r2SCAN+rVV10 with HSE06 band edges predicts that indium phosphide (100) covered by tellurium(10-10) has a valence band offset ΔE<sub>v</sub> (positive if lower in InP) of 1.29 eV and a conduction band offset ΔE<sub>c</sub> (positive if lower in InP) of 0.318 eV.

r2SCAN+rVV10 with HSE06 band edges predicts that potassium cuprate(III) (010) covered by magnesium oxide (100) has a valence band offset ΔE<sub>v</sub> (positive if lower in KCuO<sub>2</sub>) of -1.12 eV and a conduction band offset ΔE<sub>c</sub> (positive if lower in KCuO<sub>2</sub>) of 2.63 eV.

r2SCAN+rVV10 with HSE06 band edges gives sodium chloride (100) covered by SmSF(001) (remark: 4f levels left out) a valence band offset ΔE<sub>v</sub> (positive if lower in NaCl) of 2.21 eV and a conduction band offset ΔE<sub>c</sub> (positive if lower in NaCl) of -2.44 eV.

r2SCAN+rVV10 with HSE06 band edges predicts that zinc-blende boron nitride (110) covered by copper tantalum sulfide (110) has a valence band offset ΔE<sub>v</sub> (positive if lower in BN) of 1.67 eV and a conduction band offset ΔE<sub>c</sub> (positive if lower in BN) of -1.27 eV.

r2SCAN+rVV10 with HSE06 band edges gives Fm-3m BaTe(100) on P4/mbm KAlF4(001) a valence band offset ΔE<sub>v</sub> (positive if lower in KAlF<sub>4</sub>) of 4.07 eV and a conduction band offset ΔE<sub>c</sub> (positive if lower in KAlF<sub>4</sub>) of -3.59 eV.

r2SCAN+rVV10 with HSE06 band edges gives barium carbonate (001) covered by copper aluminum diselenide (101) a valence band offset ΔE<sub>v</sub> (positive if lower in BaCO<sub>3</sub>) of 1.66 eV and a conduction band offset ΔE<sub>c</sub> (positive if lower in BaCO<sub>3</sub>) of -2.29 eV.

r2SCAN+rVV10 with HSE06 band edges predicts that tantalum(V) nitride (001) covered by ruthenium diphosphide (001), lattice match 2 has a valence band offset ΔE<sub>v</sub> (positive if lower in Ta<sub>3</sub>N<sub>5</sub>) of 1.45 eV and a conduction band offset ΔE<sub>c</sub> (positive if lower in Ta<sub>3</sub>N<sub>5</sub>) of 0.256 eV.

r2SCAN+rVV10 with HSE06 band edges predicts that trigonal silica(10-10) covered by selenium(10-10) has a valence band offset ΔE<sub>v</sub> (positive if lower in SiO<sub>2</sub>) of 3.47 eV and a conduction band offset ΔE<sub>c</sub> (positive if lower in SiO<sub>2</sub>) of -2.82 eV.

r2SCAN+rVV10 with HSE06 band edges gives Ia-3 La2O3(110) on P-3m1 BaMg2Bi2(10-11) a valence band offset ΔE<sub>v</sub> (positive if lower in BaMg<sub>2</sub>Bi<sub>2</sub>) of -3.81 eV and a conduction band offset ΔE<sub>c</sub> (positive if lower in BaMg<sub>2</sub>Bi<sub>2</sub>) of 0.532 eV.

r2SCAN+rVV10 with HSE06 band edges predicts that tin telluride (111) covered by tungsten diselenide (0001) has a valence band offset ΔE<sub>v</sub> (positive if lower in SnTe) of -1.17 eV and a conduction band offset ΔE<sub>c</sub> (positive if lower in SnTe) of -0.00527 eV.

r2SCAN+rVV10 with HSE06 band edges gives monoclinic alumina(100) covered by NaHoS<sub>2</sub>(10-14) (remark: 4f levels left out) a valence band offset ΔE<sub>v</sub> (positive if lower in Al<sub>2</sub>O<sub>3</sub>) of 2.56 eV and a conduction band offset ΔE<sub>c</sub> (positive if lower in Al<sub>2</sub>O<sub>3</sub>) of -0.973 eV.

r2SCAN+rVV10 with HSE06 band edges gives germanium(110) covered by indium phosphide (110), lattice match 3 a valence band offset ΔE<sub>v</sub> (positive if lower in Ge) of -0.962 eV and a conduction band offset ΔE<sub>c</sub> (positive if lower in Ge) of -0.251 eV. As measured, the interface of Ge with InP has a valence band offset of 0.64 eV (in size, photoemission) and a conduction band offset of 0.04 eV (in size, (110) face, amorphous Ge overlayer, photoemission).

r2SCAN+rVV10 with HSE06 band edges gives indium antimonide (110) covered by potassium hexachloroplatinate (110) a valence band offset ΔE<sub>v</sub> (positive if lower in InSb) of -2.97 eV and a conduction band offset ΔE<sub>c</sub> (positive if lower in InSb) of -0.260 eV.

r2SCAN+rVV10 with HSE06 band edges predicts that Pnma GaO2H(100) on C2/m Ga2O3(100), fit 2 has a valence band offset ΔE<sub>v</sub> (positive if lower in Ga<sub>2</sub>O<sub>3</sub>) of -0.687 eV and a conduction band offset ΔE<sub>c</sub> (positive if lower in Ga<sub>2</sub>O<sub>3</sub>) of 0.670 eV.

r2SCAN+rVV10 with HSE06 band edges predicts that gallium phosphide (110) covered by GST(0001) has a valence band offset ΔE<sub>v</sub> (positive if lower in GaP) of 0.497 eV and a conduction band offset ΔE<sub>c</sub> (positive if lower in GaP) of -1.38 eV.

r2SCAN+rVV10 with HSE06 band edges predicts that silver sulfate (111) covered by gadolinium niobate (010) (remark: 4f levels left out) has a valence band offset ΔE<sub>v</sub> (positive if lower in Ag<sub>2</sub>SO<sub>4</sub>) of -1.69 eV and a conduction band offset ΔE<sub>c</sub> (positive if lower in Ag<sub>2</sub>SO<sub>4</sub>) of 0.331 eV.